Simulation summary

glassy InGaZnO4, O atom (bonded to 2 In and 2 Ga; 2.48 Å from the defect) at an O vacancy holding one H (charge -1; as H on metal; the missing O was bonded to 1 In, 1 Ga and 1 Zn; nearest metals In at 1.8 Å, Zn at 1.9 Å, Ga at 2.1 Å, In at 2.7 Å and In at 3.5 Å) by HSE06 on r²SCAN geometries (remark: such values missed their lab check; a learned potential made the glass; it may ionize in a larger cell; metals trap two of the electrons, and in HSE06 such forms are almost never as stable as charge +1; the sign means little, as η is near 1) → quadrupole coupling C_Q of ¹⁷O 3.44 MHz